Q: What does LAK give for Ti replacing Ta in the TiN(001) / a-Ta2O5 / TiN(001) stack with 5.2 O atoms per nm² in excess (2.6 Å from the terminating plane of the electrode at interface 1, local bonding 1 N + 6 O, density per area 8.6×10¹³ cm⁻²) (remark: one site in one model; not checked against measurements)?
A: The formation energy at the electrode's Fermi level (against hcp Ti and bcc Ta) is -0.19 eV.

Task: estimate the LAK result for interstitial N in a stack of monoclinic HfO2(010) between Mo(110) electrodes with 5.6 more O per nm² (10.3 Å from the electrode's outer plane at interface 2, in the monoclinic HfO2, 9.4×10¹³ per cm²) (remark: one site in one model; only one void was searched; not checked against measurements).
Answer: E_form (EF = electrode Fermi level, μ referenced to molecular N2) 3.55 eV

Q: What does r²SCAN give for Ti replacing Zr in the TiN(001) / a-ZrO2 / TiN(001) stack with 5.2 O atoms per nm² in excess (2.3 Å from the terminating plane of the electrode at interface 1, local bonding 1 N + 6 O, density per area 8.6×10¹³ cm⁻²) (remark: one site in one model; includes a wider rearrangement of the stack; not checked against measurements)?
A: The defect formation energy with EF at the electrode Fermi level, relative to bulk hcp Ti and hcp Zr is 1.25 eV.

Q: What does HSE06 give for a Ti vacancy in a stack of amorphous HfO2 between TiN(001) electrodes with 5.2 more O per nm² (electrode site coordinated to 6 N, 4.3 Å in from interface 1, density per area 8.6×10¹³ cm⁻²) (remark: one site in one model; a hybrid's energy for a metal is a doubtful reference; not checked against measurements)?
A: The E_f at the electrode's Fermi level vs. hcp Ti is 3.04 eV.

Task: estimate the HSE06 result for interstitial H in a stack of amorphous Al2O3 between TiN(001) electrodes with 5.2 more O per nm² (3.2 Å inside the electrode from interface 1, 8.6×10¹³ per cm²) (remark: one site in one model; not checked against measurements).
Answer: E_form (EF = electrode Fermi level, μ referenced to molecular H2) 2.32 eV

Task: estimate the r²SCAN result for Al replacing Hf in amorphous HfO2 between ruthenium (0001) electrodes (distance to the outermost electrode plane 5.5 Å, interface 1, in am-HfO2, coordination 8 O, sheet density 10.5×10¹³ cm⁻²) (remark: one site in one model; includes a wider rearrangement of the stack; not checked against measurements).
Answer: defect formation energy with EF at the electrode's Fermi level, referenced to bulk fcc Al and hcp Hf 1.91 eV

Task: estimate the r²SCAN result for Y on Al's site in a stack of amorphous Al2O3 between Mo(110) electrodes with 6.2 more O per nm² (8.5 Å from the electrode's outer plane at interface 2, in the amorphous Al2O3, at a site bonded to 4 O, 8.9×10¹³ per cm²) (remark: one site in one model; the defect moves or rebonds away from this site; includes a wider rearrangement of the stack; not checked against measurements).
Answer: formation energy at the electrode's Fermi level (against hcp Y and fcc Al) 0.00 eV

Task: estimate the r²SCAN result for hydrogen interstitial in an ruthenium(0001)/amorphous Al2O3/ruthenium(0001) stack (distance 3.4 Å to the electrode's outermost atomic plane, interface 1, in the a-Al2O3 layer, 10.5×10¹³ cm⁻²) (remark: one site in one model; only one void was searched; not checked against measurements).
Answer: E_form (EF = electrode Fermi level, μ referenced to molecular H2) 0.47 eV